Compound, Symmetry, Functional, "DD-r²SCANH direct–fundamental gap difference Eg,dir − Eg [eV]"
beta-Pb3(PO4)2, -, DD-r2SCANH with spin-orbit coupling, 0.19
Cs3As2Cl9, #160, DD-r2SCANH with spin-orbit coupling, 0.42
LiTlSO4, #173, DD-r2SCANH with spin-orbit coupling, 0.12
UWO6, #148, DD-r2SCANH with spin-orbit coupling, 0.20
calcium ferrite-type NaAlSiO4, -, DD-r2SCANH, 0.00